First-principles data

We ran a mean-field microkinetic model on rev-vdW-DF2 (worse than guessing on published processes) on thermal ALD of Ru on Ru(0001) using Ru(chd)(CO)3 and CH3CH(CH3)OH (doses: 10 Pa for 2 s then 100 Pa for 10 s, with 5 s purges, chd: 1,3-cyclohexadiene) (remark: this model missed its lab check; the model has no sink for the precursor's carbon, so any that stays limits growth; by-products leave only because the model's crowding weakens their binding; unlimited, CVD-like growth from an endless supply of gas, with solid C favoured) and found that its net Ru gain per ALD cycle at a substrate temperature of 100 °C is 0.79 atoms/nm², its net Ru gain per ALD cycle at a substrate temperature of 300 °C is 540 atoms/nm² and its net Ru gain per ALD cycle at a substrate temperature of 400 °C is 40000 atoms/nm².

When a single Si vacancy at the Si-terminated RhSi(011) surface (MnP type) (lowest-energy termination, no surface reconstruction) is calculated with r²SCAN + transition-state theory with r²SCAN vibrations (remark: this method missed its lab check on pure metals' adatoms), the log10[Dd (cm²/s)] along [100] at T = 300 °C is -22.0, the log10 surface mass diffusivity δD [cm³/s], stoichiometric crystal, [100] direction, 100 °C is -58.4, the log10 surface mass diffusivity δD [cm³/s], stoichiometric crystal, [100] direction, 300 °C is -40.7 and the log10 surface mass diffusivity δD [cm³/s], stoichiometric crystal, [100] direction, 400 °C is -35.8.

We ran HSE06-D3(BJ)//r²SCAN+rVV10 on the reaction O-H* + MoO2Cl2 → O-MoO2Cl* + HCl at a full inhibitor layer of HCOOH (bound by HCOOH + OH* → CHO2* + H2O; 4.5 per nm²) on amorphous Al2O3 surface bearing 7.2 OH groups per nm² (A = 1.11 nm² per cell) (remark: not checked against measurements; an unconfirmed saddle; one patch of a glass that a learned potential made; the slab has a lower form) and found that its apparent activation energy relative to the separated reactants is 0.60 eV and its activation energy Ea referenced to the adsorbed state is 1.70 eV.

When the reaction O-H* + HfCl4 → O-HfCl3* + HCl at a full inhibitor layer of tris(dimethylamino)(methyl)silane (bound by SiMe(NMe2)3 + H* → SiC5H15N2* + C2H7N; 1.4 per nm²), less one molecule per cell, on amorphous SiO2 with 4.1 OH per nm² (1.45 nm² cell, gas at 10 Pa) is calculated with transition-state theory on rev-vdW-DF2//r²SCAN+rVV10 (remark: not checked against measurements; one patch of a glass that a learned potential made; the slab has a lower form; with estimated vibrations), the activation energy for reaction out of the adsorbed state from the Arrhenius equation at 250 °C is 0.58 eV, the log10 k_fwd (k_fwd in s⁻¹, adsorbed reactant) at 250 °C is 7.5, the common logarithm of the rate coefficient for the reverse process (per second) at 250 °C is 9.7, the kB T² d ln k_des/dT for the gaseous product at 250 °C is 0.34 eV, the lg(k_des/s⁻¹) for gaseous product desorption, T = 250 °C is 12.4 and the log10 γ (γ = reaction probability per collision) at 250 °C is 0.0.

We ran scalar-relativistic r²SCAN on an isolated pair of neutral H and Mn atoms (lowest electronic state found, head-on collision, by centre-of-mass energy) (remark: not checked against measurements) and found that its r_min(E = 1 eV) is 1.104 angstrom, its r_min(E = 3 eV) is 1.008 angstrom, its r_min(E = 10 eV) is 0.830 angstrom, its r_min(E = 30 eV) is 0.631 angstrom, its r_min(E = 100 eV) is 0.4316 angstrom and its r_min(E = 300 eV) is 0.2827 angstrom.

When interstitial H in TaB2 (P6/mmm) (most stable site, H next to 2 B and 3 Ta, H taken from H2 gas) is calculated with r²SCAN+rVV10 on rescaled r²SCAN geometries (remark: not checked against measurements; the real crystal is probably full of vacancies, unlike this ideal one), the solution energy E_sol excluding zero-point energy is 2.65 eV and the impurity solution energy after r2SCAN zero-point correction is 2.73 eV.

We ran PBEsol on Ge impurity at the Σ5 (310)[001] symmetric tilt grain boundary in face-centered cubic Cu (A = 0.81 nm² per solute) (remark: only its sign in r2SCAN was checked against measurements) and found that its free-surface minus interface segregation energy per solute atom (Rice-Wang, negative = embrittling), with the solute at its as-cleaved surface site is -0.49 eV.

We ran r²SCAN-D4//ωB97X-D3(BJ) on the gas-phase dissociative electron attachment e⁻ + AlH2(NHMe) → AlH2⁻ + NHMe (remark: not checked against measurements) and found that its 0 K thermochemical threshold energy is 3.12 eV.